Calculated properties

formula & symmetry & system & method & result \\
\hline
K2CuO2 & Immm & - & HSE06 & magnetic moment per atom 0.00 μ_B/atom \\
MgNiSi2O6 & P21/c & double counting: following, bands: pbesol, kelvin: 600 & PBEsol+DMFT at 600 K, paramagnetic & DMFT band gap in the paramagnetic phase 6.1 eV; largest long-lived local moment along one axis in paramagnetic DMFT 1.89 Bohr magnetons; largest DMFT instantaneous on-site magnetic moment (z component) 1.92 Bohr magnetons \\